First-principles data

Crystal, System, Functional, Remark, Enthalpy of mixing from the two-dimensional end members InS and GaS of the same structure type [meV atom⁻¹]
Ga5InS6, 2D sheet, PET-MAD-S 1.6+D3(BJ) (machine-learned potential), doubtful: the cell and its end members may not have kept one structure, 11.12